Task: estimate the r2SCAN meta-GGA result for a vacancy of O next to a vacancy of O in α-Al2O3 [R-3c] (charge 0) (remark: the vacancy's electrons may be shared out unevenly).
Answer: Bader charge of Al (mean over 2 atoms 1.3 Å from the defect's centre) 1.58 e, Bader charge of O (mean over 2 atoms 2.3 Å from the defect's centre) -1.71 e, Bader charge of O (mean over 2 atoms 2.5 Å from the defect's centre) -1.69 e, Bader charge of Al (mean over 2 atoms 2.8 Å from the defect's centre) 2.44 e, Bader charge of O (mean over 2 atoms 2.9 Å from the defect's centre) -1.70 e and Bader charge of Al (mean over 2 atoms 3.0 Å from the defect's centre) 1.99 e